Computed values

Q: What does r2SCAN+rVV10 with HSE06 band edges give for the R-3m RbSmO2(0001)/P42/mnm SnO2(100) heterojunction (remark: 4f levels left out)?
A: The valence offset (film less substrate) is 2.75 eV and the conduction offset (film less substrate) is 4.79 eV.

Task: estimate the r2SCAN+rVV10 with HSE06 band edges result for the Pnma CaSnO3(010)/P4/nmm BiOCl(001) heterojunction.
Answer: valence offset (film less substrate) 1.52 eV and conduction offset (film less substrate) 2.37 eV

Task: estimate the r2SCAN+rVV10 with HSE06 band edges result for Fm-3m RbI(100) on P42/nmc HfO2(001).
Answer: valence offset (film less substrate) 1.76 eV and conduction offset (film less substrate) 0.0631 eV

Task: estimate the r2SCAN+rVV10 with HSE06 band edges result for the F-43m ZnS(110)/Cmc21 Al4CO4(110) heterojunction.
Answer: valence offset (film less substrate) 0.474 eV and conduction offset (film less substrate) -1.33 eV

Task: estimate the r2SCAN+rVV10 with HSE06 band edges result for the P-3m1 MgO2H2(0001)/Fd-3m Ge(100) heterojunction, coincidence cell 3.
Answer: valence offset (film less substrate) -1.67 eV and conduction offset (film less substrate) 4.21 eV

Q: What does r2SCAN+rVV10 with HSE06 band edges give for R3m InGaZnO4(11-20) on Pnnm PtO2(110)?
A: The valence offset (film less substrate) is -0.402 eV and the conduction offset (film less substrate) is 0.472 eV.

Task: estimate the r2SCAN+rVV10 with HSE06 band edges result for the Fm-3m NiO(100)/Fm-3m LiF(100) heterojunction.
Answer: valence offset (film less substrate) 3.87 eV and conduction offset (film less substrate) -3.35 eV

Task: estimate the r2SCAN+rVV10 with HSE06 band edges result for the P-3m1 Cs2PtC2(11-20)/C2/c Nb2O5(111) heterojunction.
Answer: valence offset (film less substrate) 3.92 eV and conduction offset (film less substrate) 1.33 eV

Q: What does r2SCAN+rVV10 with HSE06 band edges give for the C2/c YNbO4(010)/P2/c YTaO4(010) heterojunction?
A: The valence offset (film less substrate) is -0.0184 eV and the conduction offset (film less substrate) is -0.467 eV.

Q: What does r2SCAN+rVV10 with HSE06 band edges give for the R-3m LiCoO2(0001)/P3221 SiO2(10-10) heterojunction?
A: The valence offset (film less substrate) is 1.71 eV and the conduction offset (film less substrate) is -1.90 eV.

Q: What does r2SCAN+rVV10 with HSE06 band edges give for the P63/mmc MoTe2(0001)/I-42m Cu2CdSiTe4(001) heterojunction?
A: The valence offset (film less substrate) is -0.685 eV and the conduction offset (film less substrate) is -0.616 eV.

Task: estimate the r2SCAN+rVV10 with HSE06 band edges result for the Pnnm Bi2O2S(021)/Pnma GeSe(100) heterojunction.
Answer: valence offset (film less substrate) -1.40 eV and conduction offset (film less substrate) -1.40 eV

Task: estimate the r2SCAN+rVV10 with HSE06 band edges result for the R-3m KLaO2(0001)/Pmn21 Cu2CdGeS4(010) heterojunction.
Answer: valence offset (film less substrate) 1.07 eV and conduction offset (film less substrate) 4.51 eV

Q: What does r2SCAN+rVV10 with HSE06 band edges give for the R-3 CaSnO3(01-12)/Pnma SrSnO3(010) heterojunction?
A: The valence offset (film less substrate) is -0.579 eV and the conduction offset (film less substrate) is 0.651 eV.

Task: estimate the r2SCAN+rVV10 with HSE06 band edges result for the P41212 TeO2(110)/R-3m Bi2Te3(0001) heterojunction.
Answer: valence offset (film less substrate) -0.603 eV and conduction offset (film less substrate) 3.26 eV

Q: What does r2SCAN+rVV10 with HSE06 band edges give for the P2/c Lu2WO6(100)/Pa-3 FeS2(100) heterojunction?
A: The valence offset (film less substrate) is -1.65 eV and the conduction offset (film less substrate) is 0.852 eV.